First-principles data

r2SCAN+rVV10//rev-vdW-DF2 predicts that the reaction NiCp(NO)* → Ni(Cp)* + NO* on Ni/Si-terminated NiSi(111) precovered with 5.2 Cl per nm² (1.16 nm² surface supercell) (remark: the same calculation in rev-vdW-DF2 missed its lab check on clean surfaces' barriers; the layer rearranges into a higher form than its reference, and a lower one may exist; the search may have missed a lower arrangement of the layer) has an E_TS − E_IS, with the adsorbed reactant as initial state of 0.53 eV, an E_a,app (from the gas-phase reactant) of -1.70 eV and a change in apparent activation energy relative to the clean surface, both measured from the gas phase of 1.20 eV. rev-vdW-DF2 gives the reaction SiH(CH3)3* → Si(CH3)3* + H* on Mo(110) precovered with 5.3 I per nm² (1.12 nm² cell) (remark: this method missed its lab check on clean surfaces' barriers) an E_TS − E_IS, with the adsorbed reactant as initial state of 0.58 eV. RPBE//rev-vdW-DF2 gives the reaction Mo(NH3)(PF3)* → Mo(NH3)* + PF3* on Mo/N-terminated β-Mo2N(001) (remark: only an estimate, as no saddle converged) an E_TS − E_IS, with the adsorbed reactant as initial state of 0.04 eV. rev-vdW-DF2 gives Ta(CO)2* → Ta(CO)* + CO* on the N-terminated ε-TaN(10-11) surface (remark: this method missed its lab check) an E_TS − E_IS, with the adsorbed reactant as initial state of 0.84 eV. r2SCAN+rVV10//rev-vdW-DF2 predicts that Al(C2H5)3Br* → Al(C2H5)3* + Br* over the clean Al-terminated D023-ZrAl3(110) surface (remark: the same calculation in rev-vdW-DF2 missed its lab check) has an E_TS − E_IS, with the adsorbed reactant as initial state of 0.51 eV. RPBE//rev-vdW-DF2 predicts that CHCHCCHCHCHCC* dissociation to CHCHCCCHCHCC* + H* at the (100) surface of rhodium (remark: a much lower path may exist) has an E_TS − E_IS, with the adsorbed reactant as initial state of 1.03 eV. RPBE//rev-vdW-DF2 gives SiHCl3* dissociation to SiHCl2* + Cl* over Si-precovered, Si-terminated tetragonal MoSi2(112) (16.9 adatoms/nm²) (1.24 nm² surface supercell) (remark: the surface itself rearranges; the layer rearranges into a lower form than its reference; the layer has a lower arrangement that the search missed; counts from the reactant's rearranged layer; the top may be too high, as its layer is in a higher form than the reactant's; the reactant is unbound in this method, so this means little) an E_TS − E_IS, with the adsorbed reactant as initial state of 0.68 eV. rev-vdW-DF2 predicts that the reaction SiH3N(CH3)2* → N(CH3)2* + SiH3* on Si-terminated tetragonal WSi2(112) precovered with 14.5 Si per nm² (1.24 nm² cell) (remark: this method missed its lab check on clean surfaces' barriers; the search may have missed a lower arrangement of the layer) has an E_TS − E_IS, with the adsorbed reactant as initial state of 0.49 eV, an E_a,app (from the gas-phase reactant) of -0.66 eV and a change in apparent activation energy relative to the clean surface, both measured from the gas phase of 0.05 eV. optB88-vdW//rev-vdW-DF2 predicts that Al(C2H5)3* → Al(C2H5)2* + C2H5* on PF3-precovered (2.1 nm⁻²) Al/Ni-terminated NiAl(110) (0.94 nm² surface supercell) (remark: the same calculation in rev-vdW-DF2 missed its lab check on clean surfaces' barriers) has an E_TS − E_IS, with the adsorbed reactant as initial state of 0.07 eV, an E_a,app (from the gas-phase reactant) of -1.19 eV and a change in apparent activation energy relative to the clean surface, both measured from the gas phase of -0.21 eV. optB88-vdW//rev-vdW-DF2 gives the reaction Ru(Me-amd)2(CO)2* → Ru(Me-amd)(CO)2* + Me-amd* on Ru(0001) precovered with 15.7 Zn per nm² (1.59 nm² cell, Me-amd: N,N'-dimethylacetamidinate) (remark: the same calculation in rev-vdW-DF2 missed its lab check on clean surfaces' barriers; DFT didn't follow the whole path) an E_TS − E_IS, with the adsorbed reactant as initial state of 0.51 eV and an E_a,app (from the gas-phase reactant) of -0.28 eV. r2SCAN+rVV10//rev-vdW-DF2 predicts that the CH3OH* → CH3O* + H* step on the (001) face of Al/Cu-terminated η2-CuAl, indexed with b < c < a (remark: the same calculation in rev-vdW-DF2 missed its lab check) has an E_TS − E_IS, with the adsorbed reactant as initial state of 0.63 eV and an E_a,app (from the gas-phase reactant) of -0.47 eV. r2SCAN+rVV10//rev-vdW-DF2 gives the reaction Ir(hfac)(CO)2* → Ir(CO)2* + hfac* on Ir(111) precovered with 5.6 CO per nm² (1.61 nm² cell, hfac: hexafluoroacetylacetonate) (remark: the same calculation in rev-vdW-DF2 missed its lab check on clean surfaces' barriers; DFT didn't follow the whole path) an E_TS − E_IS, with the adsorbed reactant as initial state of 0.57 eV and an E_a,app (from the gas-phase reactant) of -1.83 eV.